DFT (PBE) gives Sb substituting for Sn in Sn3SiO8 (R-3) (1 in 6) (remark: doubtful: the moment doesn't fit the electron count, so bands are partly filled on this k-mesh) a net spin moment of the cell of 0.531 μB and a largest spin moment on one atom of 0.130 μB.

DFT (PBE) predicts that a (110)-oriented slab of InSb (thickness of about 9 Å, with substitution of the outermost Sb by As) has a mean distance to the nearest neighbour of 2.743 Å, a height between the outermost atoms of 7.151 Å and a distance from a replaced site to the nearest atom of the rest of the film of 2.688 Å.

PBE+D3(BJ) predicts that MgCd2Te2S (Imm2, No. 44) has a mean electron mass of 0.11 m_e.

PW91 predicts that the (11-20) surface of LuF3 (P-3m1, No. 164) (film 5.8 angstroms in thickness) (remark: doubtful: it includes the strain energy of another functional's geometry) has a surface energy of 0.52 J/m2.

MEAM (force field) gives the (10-10) surface of MnFe2 (P-3m1, No. 164) (film 10.2 angstroms in thickness) a surface energy of 2.09 J/m2.

DFT (PBE) gives the (100) surface of TiPtSiGe (Pmn21, No. 31) (film 3.6 angstroms in thickness) a mean distance to the nearest neighbour of 2.406 Å, a distance between the film's outermost nuclei of 2.553 Å and a shortest distance between two atoms of 2.330 Å.

DFT (PBEsol) predicts that the (110) surface of Al (Fm-3m, No. 225) (film 9.9 angstroms in thickness) has a work function of 4.01 eV. In experiments on it, the work function is 4.28 eV (fcc, (110) face).

DFT (LDA) gives the (100) surface of ThOSe (P4/nmm, No. 129) (film 8.0 angstroms in thickness) an ionization energy of 4.89 eV.

PBE+D3(BJ) predicts that an ultrathin sheet of In3Ga5Se8 (Cm, No. 8) (2L) (remark: doubtful) has an electron affinity of 4.24 eV.

DFT (PBEsol) gives the (11-20) surface of 2H-SiC (P63mc, No. 186) (d_slab = 6.2 Å, hydrogen termination) a theoretical band gap of 3.25 eV. Experiment gives bulk SiC (2H, P63mc) a band gap of 3.3 eV (298 K, indirect, approximate).

EAM (force field) gives the (010) surface of W3Ag (Cmmm, No. 65) (film 4.4 angstroms in thickness) a surface energy of 2.02 J/m2.

optB88-vdW gives the (100) surface of PtPdSi (C2/m, No. 12) (film 6.5 angstroms in thickness) a density of states within about 0.2 eV of the Fermi level of 0.271 states/eV per atom.

DFT (LDA) gives the (100) surface of Ir2NiSi6 (Immm) (3.9 Å film) a surface energy of 1.67 J/m2.

DFT (PBEsol) gives Zn5S2Se2Te (R3m, No. 160) a lattice constant a of 3.969 Å, a lattice constant c of 48.76 Å, a density of 5.067 g/cm³, a mean distance to the nearest neighbour of 2.395 Å and a shortest distance between two atoms of 2.321 Å.

PBEsol+D3(BJ) predicts that the (001) surface of rock-salt CsCl (Fm-3m, No. 225) (film 10.3 angstroms in thickness) has a surface energy of 0.21 J/m2.

DFT (PBEsol) predicts that Ba2RuSnO6 (P4/mmm, No. 123) has a density of states within about 0.4 eV of the Fermi level of 0.400 states/eV per atom and a spin polarisation near the Fermi level of 0.52 %.